DFT results

Compound & Space group & Case & Functional & Minimum plasma energy over polarizations [eV] & Reflectivity at 633 nm [%] & Plasmonic quality factor −ε1/ε2 at 633 nm & Lightness L* & Color coordinate a* & b* color value (+ yellow, − blue) \\
\hline
ZrNiP & P6₃/mmc, #194 & wavelength: 633, thickness: 10 & DFT (r2SCAN) & 3.93 & 44 & 0.00 & 71 & 0.00 & 3 \\
Hf₄NiIr₃ & Amm2, #38 & wavelength: 633, thickness: 10 & DFT (r2SCAN) & 1.44 & 53 & 0.00 & 76 & 2 & 4 \\